DFT results

Task: estimate the DFT-r2SCAN result for In4 La1 Pd2 [Pnma, No. 62].
Answer: ωp 3.89 eV, RMS Fermi velocity 6.06 ×10⁵ m/s, resistivity–mean free path product (ρλ) 20.6 ×10⁻¹⁶ Ω m², minimum plasma frequency 2.37 eV, highest plasma frequency ωp in any direction 5.50 eV and ρ × λ (best axis) 10.8 ×10⁻¹⁶ Ω m²

Q: What does DFT-r2SCAN give for Cu1 Ir1 Sr1 [Imma, No. 74]?
A: The ωp is 3.86 eV, the RMS Fermi velocity is 4.39 ×10⁵ m/s, the resistivity–mean free path product (ρλ) is 16.0 ×10⁻¹⁶ Ω m², the minimum plasma frequency is 2.84 eV, the highest plasma frequency ωp in any direction is 5.24 eV and the ρ × λ (best axis) is 9.45 ×10⁻¹⁶ Ω m².

Q: What does DFT-r2SCAN give for Ca1 Ga3 Pt4 Sr2 [P-4m2, No. 115]?
A: The ωp is 3.95 eV, the RMS Fermi velocity is 5.10 ×10⁵ m/s, the resistivity–mean free path product (ρλ) is 17.1 ×10⁻¹⁶ Ω m², the minimum plasma frequency is 3.44 eV, the highest plasma frequency ωp in any direction is 4.19 eV and the ρ × λ (best axis) is 14.7 ×10⁻¹⁶ Ω m².

Task: estimate the DFT-r2SCAN result for Rh1 Ru1 Y2 [Fm-3m, No. 225].
Answer: ωp 6.01 eV, RMS Fermi velocity 7.63 ×10⁵ m/s and resistivity–mean free path product (ρλ) 10.7 ×10⁻¹⁶ Ω m²

Q: What does DFT-r2SCAN give for Ge1 Ni4 Si3 Y2 [P-4m2, No. 115]?
A: The ωp is 4.92 eV, the RMS Fermi velocity is 5.27 ×10⁵ m/s, the resistivity–mean free path product (ρλ) is 11.1 ×10⁻¹⁶ Ω m², the minimum plasma frequency is 3.92 eV, the highest plasma frequency ωp in any direction is 5.35 eV and the ρ × λ (best axis) is 9.32 ×10⁻¹⁶ Ω m².

Task: estimate the DFT-r2SCAN result for Cu1 Ir5 Zr6 [Immm, No. 71].
Answer: ωp 4.79 eV, RMS Fermi velocity 4.31 ×10⁵ m/s, resistivity–mean free path product (ρλ) 10.2 ×10⁻¹⁶ Ω m², minimum plasma frequency 4.24 eV, highest plasma frequency ωp in any direction 5.70 eV and ρ × λ (best axis) 7.25 ×10⁻¹⁶ Ω m²

Q: What does DFT-r2SCAN give for Ga3 Hf2 Ni1 [Cm, No. 8]?
A: The ωp is 3.50 eV, the RMS Fermi velocity is 4.38 ×10⁵ m/s, the resistivity–mean free path product (ρλ) is 18.1 ×10⁻¹⁶ Ω m², the minimum plasma frequency is 3.05 eV, the highest plasma frequency ωp in any direction is 4.14 eV and the ρ × λ (best axis) is 13.4 ×10⁻¹⁶ Ω m².

Q: What does r2SCAN+rVV10 give for Bi5 La3 Y1 [P6_3/mcm, No. 193]?
A: The ωp is 3.45 eV, the RMS Fermi velocity is 6.54 ×10⁵ m/s, the resistivity–mean free path product (ρλ) is 29.7 ×10⁻¹⁶ Ω m², the minimum plasma frequency is 2.15 eV, the highest plasma frequency ωp in any direction is 5.14 eV and the ρ × λ (best axis) is 13.9 ×10⁻¹⁶ Ω m².

Q: What does DFT-r2SCAN give for Ru3 Ta2 Ti1 [P4/mmm, No. 123]?
A: The ωp is 4.80 eV, the RMS Fermi velocity is 4.10 ×10⁵ m/s, the resistivity–mean free path product (ρλ) is 9.82 ×10⁻¹⁶ Ω m², the minimum plasma frequency is 4.41 eV, the highest plasma frequency ωp in any direction is 4.98 eV and the ρ × λ (best axis) is 9.62 ×10⁻¹⁶ Ω m².

Q: What does DFT-r2SCAN give for NaTiNbSe4 [Cm]?
A: The ωp is 0.93 eV, the RMS Fermi velocity is 1.89 ×10⁵ m/s, the resistivity–mean free path product (ρλ) is 119 ×10⁻¹⁶ Ω m², the minimum plasma frequency is 0.27 eV, the highest plasma frequency ωp in any direction is 1.45 eV and the ρ × λ (best axis) is 53.1 ×10⁻¹⁶ Ω m².

Q: What does DFT-r2SCAN give for Pd2 Sc1 Zr2 [P4/mbm, No. 127]?
A: The ωp is 2.68 eV, the RMS Fermi velocity is 2.43 ×10⁵ m/s, the resistivity–mean free path product (ρλ) is 17.9 ×10⁻¹⁶ Ω m², the minimum plasma frequency is 2.59 eV, the highest plasma frequency ωp in any direction is 2.73 eV and the ρ × λ (best axis) is 17.0 ×10⁻¹⁶ Ω m².

Task: estimate the DFT-r2SCAN result for Mn3 Si2 V3 [R32, No. 155].
Answer: ωp 3.41 eV, RMS Fermi velocity 2.86 ×10⁵ m/s, resistivity–mean free path product (ρλ) 12.8 ×10⁻¹⁶ Ω m², minimum plasma frequency 3.19 eV, highest plasma frequency ωp in any direction 3.80 eV and ρ × λ (best axis) 10.1 ×10⁻¹⁶ Ω m²

Task: estimate the DFT-r2SCAN result for Eu3 Na1 O12 Ti4 [Pm, No. 6].
Answer: ωp 0.39 eV, RMS Fermi velocity 0.26 ×10⁵ m/s, resistivity–mean free path product (ρλ) 93.5 ×10⁻¹⁶ Ω m², minimum plasma frequency 0.20 eV, highest plasma frequency ωp in any direction 0.55 eV and ρ × λ (best axis) 47.8 ×10⁻¹⁶ Ω m²

Q: What does DFT-r2SCAN give for Ge1 Ni1 Sc2 [P2_1/m, No. 11]?
A: The ωp is 1.85 eV, the RMS Fermi velocity is 3.89 ×10⁵ m/s, the resistivity–mean free path product (ρλ) is 60.5 ×10⁻¹⁶ Ω m², the minimum plasma frequency is 0.83 eV, the highest plasma frequency ωp in any direction is 2.77 eV and the ρ × λ (best axis) is 30.6 ×10⁻¹⁶ Ω m².

Task: estimate the DFT-r2SCAN result for Fe3 Ir2 Ni1 [Cmmm, No. 65].
Answer: ωp 4.12 eV, RMS Fermi velocity 4.06 ×10⁵ m/s, resistivity–mean free path product (ρλ) 12.4 ×10⁻¹⁶ Ω m², minimum plasma frequency 3.06 eV, highest plasma frequency ωp in any direction 5.59 eV and ρ × λ (best axis) 7.27 ×10⁻¹⁶ Ω m²

Q: What does DFT-r2SCAN give for Ag2 Mg1 Zr1 [Fm-3m, No. 225]?
A: The ωp is 4.24 eV, the RMS Fermi velocity is 5.59 ×10⁵ m/s and the resistivity–mean free path product (ρλ) is 16.0 ×10⁻¹⁶ Ω m².

Task: estimate the DFT-r2SCAN result for Mg5Pd4Zn [P4/mmm].
Answer: ωp 6.46 eV, RMS Fermi velocity 9.14 ×10⁵ m/s, resistivity–mean free path product (ρλ) 11.3 ×10⁻¹⁶ Ω m², minimum plasma frequency 5.79 eV, highest plasma frequency ωp in any direction 6.77 eV and ρ × λ (best axis) 9.91 ×10⁻¹⁶ Ω m²

Q: What does DFT-r2SCAN give for Ge6 Pd1 Y2 [Amm2, No. 38]?
A: The ωp is 4.07 eV, the RMS Fermi velocity is 7.38 ×10⁵ m/s, the resistivity–mean free path product (ρλ) is 23.8 ×10⁻¹⁶ Ω m², the minimum plasma frequency is 2.40 eV, the highest plasma frequency ωp in any direction is 4.96 eV and the ρ × λ (best axis) is 16.6 ×10⁻¹⁶ Ω m².

Task: estimate the DFT-r2SCAN result for Nb2Pt9Ga [P4/mmm].
Answer: ωp 2.44 eV, RMS Fermi velocity 2.28 ×10⁵ m/s, resistivity–mean free path product (ρλ) 21.1 ×10⁻¹⁶ Ω m², minimum plasma frequency 1.77 eV, highest plasma frequency ωp in any direction 2.71 eV and ρ × λ (best axis) 16.7 ×10⁻¹⁶ Ω m²

Task: estimate the DFT-r2SCAN result for Au2 Sr2 Zn3 [C2/m, No. 12].
Answer: ωp 4.62 eV, RMS Fermi velocity 6.24 ×10⁵ m/s, resistivity–mean free path product (ρλ) 15.9 ×10⁻¹⁶ Ω m², minimum plasma frequency 3.54 eV, highest plasma frequency ωp in any direction 5.37 eV and ρ × λ (best axis) 12.7 ×10⁻¹⁶ Ω m²

Task: estimate the DFT-r2SCAN result for Cr5 Ir1 [Cmmm, No. 65].
Answer: ωp 3.01 eV, RMS Fermi velocity 2.71 ×10⁵ m/s, resistivity–mean free path product (ρλ) 17.0 ×10⁻¹⁶ Ω m², minimum plasma frequency 2.68 eV, highest plasma frequency ωp in any direction 3.16 eV and ρ × λ (best axis) 15.7 ×10⁻¹⁶ Ω m²

Q: What does DFT-r2SCAN give for LaIrGe [I41md]?
A: The ωp is 2.34 eV, the RMS Fermi velocity is 3.65 ×10⁵ m/s, the resistivity–mean free path product (ρλ) is 34.5 ×10⁻¹⁶ Ω m², the minimum plasma frequency is 2.34 eV, the highest plasma frequency ωp in any direction is 2.35 eV and the ρ × λ (best axis) is 31.1 ×10⁻¹⁶ Ω m².

Task: estimate the DFT-r2SCAN result for Mg2 Pt1 Sr1 Zn1 [I4mm, No. 107].
Answer: ωp 5.05 eV, RMS Fermi velocity 7.04 ×10⁵ m/s, resistivity–mean free path product (ρλ) 14.9 ×10⁻¹⁶ Ω m², minimum plasma frequency 5.04 eV, highest plasma frequency ωp in any direction 5.05 eV and ρ × λ (best axis) 14.3 ×10⁻¹⁶ Ω m²

Task: estimate the DFT-r2SCAN result for Pd1 Rh2 Sc4 Zn1 [R-3m, No. 166].
Answer: ωp 4.96 eV, RMS Fermi velocity 5.48 ×10⁵ m/s, resistivity–mean free path product (ρλ) 11.5 ×10⁻¹⁶ Ω m², minimum plasma frequency 4.78 eV, highest plasma frequency ωp in any direction 5.04 eV and ρ × λ (best axis) 11.3 ×10⁻¹⁶ Ω m²

Task: estimate the DFT-r2SCAN result for Al1 Ni3 Ti2 [Cmmm, No. 65].
Answer: ωp 3.63 eV, RMS Fermi velocity 3.26 ×10⁵ m/s, resistivity–mean free path product (ρλ) 13.4 ×10⁻¹⁶ Ω m², minimum plasma frequency 2.46 eV, highest plasma frequency ωp in any direction 4.92 eV and ρ × λ (best axis) 8.09 ×10⁻¹⁶ Ω m²

Task: estimate the DFT-r2SCAN result for Ca2 Sc1 Se3 [Fddd, No. 70].
Answer: ωp 2.90 eV, RMS Fermi velocity 4.24 ×10⁵ m/s, resistivity–mean free path product (ρλ) 25.7 ×10⁻¹⁶ Ω m², minimum plasma frequency 2.80 eV, highest plasma frequency ωp in any direction 3.00 eV and ρ × λ (best axis) 23.9 ×10⁻¹⁶ Ω m²

Q: What does DFT-r2SCAN give for MnIr3 [C2/m]?
A: The ωp is 3.71 eV, the RMS Fermi velocity is 3.26 ×10⁵ m/s, the resistivity–mean free path product (ρλ) is 13.3 ×10⁻¹⁶ Ω m², the minimum plasma frequency is 2.91 eV, the highest plasma frequency ωp in any direction is 4.23 eV and the ρ × λ (best axis) is 11.0 ×10⁻¹⁶ Ω m².

Task: estimate the DFT-r2SCAN result for τ-V2Co21B6.
Answer: ωp 3.05 eV, RMS Fermi velocity 2.26 ×10⁵ m/s, resistivity–mean free path product (ρλ) 15.0 ×10⁻¹⁶ Ω m² and charge-current spin polarization Pj 62 %

Task: estimate the DFT-r2SCAN result for Ca1 Ir2 Ta2 [I4/mmm, No. 139].
Answer: ωp 3.55 eV, RMS Fermi velocity 4.23 ×10⁵ m/s, resistivity–mean free path product (ρλ) 18.1 ×10⁻¹⁶ Ω m², minimum plasma frequency 3.54 eV, highest plasma frequency ωp in any direction 3.57 eV and ρ × λ (best axis) 15.8 ×10⁻¹⁶ Ω m²

Task: estimate the DFT-r2SCAN result for Mo8 Nb1 W3 [Cmmm, No. 65].
Answer: ωp 7.32 eV, RMS Fermi velocity 8.28 ×10⁵ m/s, resistivity–mean free path product (ρλ) 7.95 ×10⁻¹⁶ Ω m², minimum plasma frequency 7.12 eV, highest plasma frequency ωp in any direction 7.55 eV and ρ × λ (best axis) 7.27 ×10⁻¹⁶ Ω m²

Q: What does DFT-r2SCAN give for Zr4PdC2 [Cmcm]?
A: The ωp is 2.92 eV, the RMS Fermi velocity is 3.27 ×10⁵ m/s, the resistivity–mean free path product (ρλ) is 19.9 ×10⁻¹⁶ Ω m², the minimum plasma frequency is 1.58 eV, the highest plasma frequency ωp in any direction is 4.16 eV and the ρ × λ (best axis) is 10.1 ×10⁻¹⁶ Ω m².

Q: What does DFT-r2SCAN give for Nb2 Ni9 Zn1 [P4/mmm, No. 123]?
A: The ωp is 2.23 eV, the RMS Fermi velocity is 3.75 ×10⁵ m/s, the resistivity–mean free path product (ρλ) is 44.3 ×10⁻¹⁶ Ω m², the minimum plasma frequency is 1.86 eV, the highest plasma frequency ωp in any direction is 2.40 eV and the ρ × λ (best axis) is 39.0 ×10⁻¹⁶ Ω m².